Simulation summary

PBE run on fluorite-type nickel disilicide, (110) face, thickness t = 9.6 Å finished: DOS near EF (about ±0.2 eV) = 0.336 states/eV per atom
PW91 run on ordered Hf0.5Ti0.5N (No. 59), (010) face, thickness t = 8.8 Å finished: DOS near EF (about ±0.2 eV) = 0.445 states/eV per atom
PBEsol run on Cu1 Fe1 (No. 123), (110) face, thickness t = 5.2 Å finished: DOS near EF (about ±0.2 eV) = 1.092 states/eV per atom, spin polarization near the Fermi level = -69.09 %, largest local magnetic moment (spin contribution) = 2.899 μ_B
PBE run on indium metal (No. 229), (110) face, thickness t = 10.7 Å (remark: doubtful) finished: DOS near EF (about ±0.2 eV) = 0.488 states/eV per atom
rSCAN run on Pd (Fm-3m), (001) surface, 15.5 Å film finished: DOS near EF (about ±0.2 eV) = 2.015 states/eV per atom
optB86b-vdW run on Al2Cu, (001) film, about 13 Å thick ({111} on the underlying cubic axes) finished: DOS near EF (about ±0.2 eV) = 0.367 states/eV per atom
AM05 run on Li3N-type trisodium nitride, (11-20) face, thickness t = 6.6 Å (remark: doubtful) finished: DOS near EF (about ±0.2 eV) = 0.412 states/eV per atom
PBEsol run on ordered Ta0.5Nb1.5Mo (No. 164) finished: DOS near EF (about ±0.2 eV) = 0.849 states/eV per atom